DFT results

We ran HSE06 ΔSCF on r2SCAN geometries on the (O_i–Hf_In) defect complex in InGaZnO4 (indium gallium zinc oxide) (P2/m) (Ga and Zn ordered in rows, charge -1, on the O site with 1 Zn at 1.98 Å and 3 In at 2.15 to 2.17 Å and the In site with 6 O at 2.15 to 2.21 Å, atom: O with 1 Hf at 2.04 Å, 2 Zn at 2.04 to 2.58 Å, 1 In at 2.06 Å and 4 O at 2.40 to 2.55 Å, part of the defect) (remark: such values missed their lab check) and found that its O 1s core-level binding energy shift relative to the average over O sites in the perfect crystal is -1.82 eV.
When an O atom (in C2H4O; bonded to C, and to Si of the surface; accepting an H bond from O) of reacted MeCHO (inserted into a surface Si-O bond) on amorphous SiO2 bearing 4.1 OH groups per square nanometer (surface coverage 0.69 nm⁻²) is calculated with PBEsol ΔSCF on r2SCAN+rVV10 geometries (remark: not checked against measurements; one small patch, and a learned potential made the glass; the surface is metastable, as it has a lower form; other products may be lower), the core-level O 1s binding-energy shift (relative to O bonded to C in gaseous MeCHO) is -0.14 eV.